Computed values

Q: What does r2SCAN+rVV10 give for GaInBa4 in P4/mmm?
A: The E_form is -0.36 eV per atom.

Task: estimate the r2SCAN result for HfCu2TeSeS in C2/m.
Answer: E_form -0.81 eV per atom

Task: estimate the r2SCAN result for Pt2Mg3Ge2 in Pbcm.
Answer: E_form -0.65 eV per atom

Q: What does r2SCAN give for Al2MnTi3 in Cmmm?
A: The E_form is -0.30 eV per atom.

Task: estimate the r2SCAN result for PtFe8 in I4/mmm.
Answer: E_form -0.11 eV per atom

Q: What does r2SCAN give for Sr4IrBi in C2/c?
A: The E_form is -0.54 eV per atom.

Q: What does r2SCAN give for UPaCs2O6 in Fm-3m?
A: The E_form is -3.20 eV per atom.

Q: What does r2SCAN give for TaUN2 in Pnma?
A: The E_form is -1.49 eV per atom.

Task: estimate the r2SCAN+rVV10 result for FrAs2S4 in P-1.
Answer: E_form -0.50 eV per atom

Task: estimate the r2SCAN result for Ga2Se2S in Cc.
Answer: E_form -0.73 eV per atom

Q: What does r2SCAN give for InCu3Y2 in Fmmm?
A: The E_form is -0.28 eV per atom.

Task: estimate the r2SCAN result for Au8Cu4Y in I4/mmm.
Answer: E_form -0.28 eV per atom

Q: What does r2SCAN+rVV10 give for Na3TcBr7 in Cm?
A: The E_form is -1.18 eV per atom.

Q: What does r2SCAN+rVV10 give for Rb3Tm2BiS6 in C2/m?
A: The E_form is -1.77 eV per atom.

Task: estimate the r2SCAN result for LaYP2O8 in P-3m1.
Answer: E_form -3.19 eV per atom

Q: What does r2SCAN give for Ta3Nb4Rh in P4/mmm?
A: The E_form is -0.13 eV per atom.